crystal  space group  theory  result
KFeRhS₃  P2₁/m  r²SCAN  mean Bader charge (K) 0.83 e; mean Bader charge (Fe) 0.91 e; mean Bader charge (Rh) 0.58 e; mean Bader charge (S) -0.77 e
Er₂Ti₃Si₄  P4₁2₁2  r²SCAN  mean Bader charge (Er) 1.46 e; mean Bader charge (Ti) 1.21 e; mean Bader charge (Si) -1.63 e
Ca2Rh2GeSi  P4mm  r²SCAN  mean Bader charge (Ca) 1.33 e; mean Bader charge (Rh) -0.88 e; mean Bader charge (Ge) -0.68 e; mean Bader charge (Si) -0.21 e
C₁₈H₉Cl₃FeI₂  P1̄  r2SCAN+rVV10  mean Bader charge (Fe) 0.84 e; mean Bader charge (C) -0.08 e; mean Bader charge (H) 0.08 e; mean Bader charge (I) 0.21 e; mean Bader charge (Cl) -0.20 e
Rb₃Sc₃PaS₈  R3̄m  r2SCAN+rVV10  mean Bader charge (Rb) 0.81 e; mean Bader charge (Sc) 1.89 e; mean Bader charge (Pa) 2.22 e; mean Bader charge (S) -1.29 e
Ag₂AuGa₂  C2/c  r²SCAN  mean Bader charge (Ag) -0.06 e; mean Bader charge (Au) -0.71 e; mean Bader charge (Ga) 0.42 e
TiPtZn  P6₃/mmc  r²SCAN  mean Bader charge (Ti) 1.35 e; mean Bader charge (Pt) -1.52 e; mean Bader charge (Zn) 0.17 e
LiGdNiPb  F4̄3m  r²SCAN  mean Bader charge (Li) 0.84 e; mean Bader charge (Gd) 1.26 e; mean Bader charge (Ni) -0.90 e; mean Bader charge (Pb) -1.19 e
La₃ZnN  Pnma  r2SCAN+rVV10  mean Bader charge (La) 1.20 e; mean Bader charge (Zn) -1.75 e; mean Bader charge (N) -1.84 e
LaIrPdSn2  P4/nmm  r²SCAN  mean Bader charge (La) 1.63 e; mean Bader charge (Ir) -1.56 e; mean Bader charge (Pd) -0.77 e; mean Bader charge (Sn) 0.35 e
Zr₅Au₃  P4/mmm  r²SCAN  mean Bader charge (Au) -1.56 e
Mn2GaB2  Cmmm  r²SCAN  mean Bader charge (Mn) 0.68 e; mean Bader charge (Ga) 0.03 e; mean Bader charge (B) -0.70 e